Eu1 Na1 O6 Ti2 (Pmn21) by r²SCAN shifted to the HSE06 gap -> refractive index na at 589 nm 2.33, refractive index along the b axis at 589 nm 2.34, n (E ∥ c, λ = 589 nm) 2.33
Hf3NiRh2Ga2Al (Amm2) by DFT-r2SCAN -> formation energy from the elements -0.82 eV/atom
Rh3IrZn4 (P4/mmm), 193Ir Mössbauer spectrum by DFT-r2SCAN -> Ir isomer shift δ (vs. Ir metal) -1.10 mm/s
PuGe3 (Pm-3m) by DFT-r2SCAN -> L* value 86, CIE a* -1, colour coordinate b* 4, metric chroma C*ab 4